According to r2SCAN+rVV10, SnAg₂Te₂ [Pm, no. 6] has an occupation n_4d per Ag atom of 9.9, a band center ε_4d − E_VBM of occupied Ag states of -4.46 eV, an occupation n_5s per Sn atom of 1.9, a band center ε_5s − E_VBM of occupied Sn states of -6.39 eV, an occupation n_5p per Sn atom of 1.9 and an occupation n_5s per Te atom of 1.8. According to r²SCAN, TiFeGe2 [P4/nmm] has an occupation n_4p per Ge atom of 3.0 and a band center ε_4p − E_F of occupied Ge states of -3.55 eV. According to r²SCAN, Rh2IrGa3 [P4/mmm] has an occupation n_4p per Ga atom of 2.1 and a band center ε_4p − E_F of occupied Ga states of -5.24 eV. According to r²SCAN, InCo₂Zr₂ [Cmmm, no. 65] has an occupation n_4d per Zr atom of 3.1, a band center ε_4d − E_F of occupied Zr states of -2.24 eV, an occupation n_3d per Co atom of 7.8, a band center ε_3d − E_F of occupied Co states of -2.29 eV, an occupation n_5s per In atom of 1.2 and a band center ε_5s − E_F of occupied In states of -6.02 eV.